* diamond cubic Si, complex of substitutional Zn and substitutional Zn, charge +1, spin 1/2, about C2h symmetry, nucleus: Si with 4 Si at 2.33 to 2.36 Å, 3.81 Å from the atom with the most spin, mean of 4 alike: DD-PBE0 on HSE06 geometries (remark: probably depends on the cell's size; sensitive to the k-mesh) ∫(ρ↑ − ρ↓) dV over the atom's Voronoi cell 0.011 electrons